SnSiGe2 (space group R3m), In substituting for Si, 1 in 7
functional: PBE
substitutional energy: 0.0 eV

Ag3 Cd1 Sn1 Zn3 (space group Pmm2, No. 25), Sb substituting for Sn, substitution level 1/4
functional: PET-OMat-S (machine-learned potential)
substitutional energy: 0.1 eV

SnSi4C5 (space group P3m1), In substituting for Sn, 1 in 4
functional: PBEsol
substitutional energy: 0.7 eV

cubic perovskite strontium titanium oxide, Mg substituting for Sr, substitution level 1/8
functional: PBEsol
remark: doubtful
substitutional energy: 3.3 eV